DFT results

compound, symmetry, system, theory, remark, result
wurtzite AlN, P63mc, "Cd on Al's site, charge 0, spin 1/2, about C3v symmetry, nucleus: Al with 4 N at 1.89 to 1.92 Å, 7.14 Å from the atom with the most spin", r2SCAN on HSE06 geometries, the isotropic part lacks core polarization, ²⁷Al Fermi contact coupling A_iso 2.54 MHz; ²⁷Al anisotropic hyperfine constant b (A∥ = a + 2b) 0.58 MHz
In-Ga-O in the amorphous phase (In:Ga at. ratio 1:5), -, "In atom (bonded to 5 O; 3.01 Å from the defect) at interstitial H (charge -1; as a hydroxyl; nearest metals Ga at 2.6 Å, Ga at 2.6 Å, Ga at 2.8 Å, Ga at 2.8 Å and In at 3.0 Å)", HSE06 on r2SCAN geometries, "such values missed their lab check, which had only other elements; a learned potential made the glass; the structure isn't a minimum in HSE06; metals trap two of the electrons, and in HSE06 such forms are almost never as stable as charge +1; includes a lasting rearrangement of the glass; the sign means little, as η is near 1", ¹¹⁵In NQCC (C_Q) -74 MHz
a-In–Ga–Zn–O with cation ratio In:Ga:Zn = 10:1:1, -, "O atom (bonded to 3 In and 1 Ga; to 4 In without the defect; 2.38 Å from the defect) at an O vacancy (charge 0; the missing O was bonded to 2 Ga and 1 Zn; nearest metals Ga at 1.5 Å, Ga at 1.7 Å, Zn at 2.1 Å, Ga at 3.2 Å and In at 3.5 Å)", HSE06 on r2SCAN geometries, such values missed their lab check; a learned potential made the glass; it may ionize in a larger cell, ¹⁷O quadrupolar coupling constant C_Q -2.49 MHz
bare 4H-SiC(11-20), -, "C atom (in CH3In; bonded to 3 H and In) of reacted InMe3 (split into CH3In (on C and Si), CH3 (on Si) and CH3 (on C)), coverage = 0.93/nm2", HSE06 ΔSCF on r2SCAN+rVV10 geometries, not checked against measurements; other products may be lower, C 1s core-level shift relative to C bonded to 3 H and In in gas-phase InMe3 -0.51 eV
amorphous In-Ga-Zn oxide (In:Ga:Zn = 3:2:1), -, "O atom (bonded to 1 Ga and 2 Zn; 3.19 Å from the defect) at interstitial H (charge -1; as a hydroxyl; nearest metals In at 2.4 Å, Zn at 2.4 Å, In at 2.5 Å, Ga at 2.6 Å and In at 3.1 Å)", r2SCAN, "such values missed their lab check; a learned potential made the glass; metals trap two of the electrons, and in HSE06 such forms are almost never as stable as charge +1; the sign means little, as η is near 1", ¹⁷O quadrupolar coupling constant C_Q 4.14 MHz; η (EFG) 0.98
clean (-111)-oriented monoclinic HfO2 surface, -, "C atom (bonded to 2 H and 2 C) of intact adsorbed EtCOOH, coverage = 0.76/nm2", HSE06 ΔSCF on r2SCAN+rVV10 geometries, "its lab check passed, but had no case like this; at best metastable, as a reacted form is lower; a bond of the surface opens", "C 1s binding energy (referenced to the vacuum level of the adsorbate-free surface, calibrated to one measured line) 290.07 eV"
C-type Y2O3, -, "Sc-for-Y substitution (ScY), lowest-energy configuration for each charge state", HSE06, the supercell may bias an open shell's anisotropy; it may have changed its form; not checked against measurements, "formation energy shift for q = +1 at E_F = E_V under +2% in-plane biaxial strain on (001), energetically preferred orientation 20 meV"
Al, No. 225, "random substitution of aluminum by magnesium, 25.0 for every 100 atomic sites of the perfect crystal", PBEsol, -, typical nearest-neighbour Mg–Mg separation 2.94 angstrom; typical shortest Mg–Al distance for each Mg atom 2.88 angstrom; typical nearest-neighbour Al–Al separation 2.84 angstrom